{"compound": "trigonal CrVTiN3", "space_group": "P3m1, no. 156", "method": "RPA@PBEsol", "remark": "not the ground state; doubtful: it includes the strain energy of another functional's geometry", "formation energy from the elements [eV/atom]": -1.06}
{"compound": "monoclinic TiSn2TaSe3S5", "space_group": "Pm, no. 6", "method": "MS-PBEl", "remark": "doubtful: it includes the strain energy of another functional's geometry", "formation energy from the elements [eV/atom]": -0.63}